Computed values

formula  space group  case  theory  result
ordered Zn$_{0.5}$Cd$_{0.5}$Se  P3m1, no. 156  2 + 2 superlattice  PBEsol  mean lattice thermal conductivity at 300 K 4.518 W/(m K); lattice thermal conductivity across the c axis at 300 K 4.772 W/(m K); lattice thermal conductivity along the c axis at 300 K 4.008 W/(m K); mean lattice thermal conductivity at 300 K with a single isotope of each element 4.623 W/(m K)
SrLaYAg  P4mm, no. 99  on the lattice of CaLaYAg  PBEsol  resistivity times mean free path, ρλ (along c) 20.02 10⁻¹⁶ Ω m²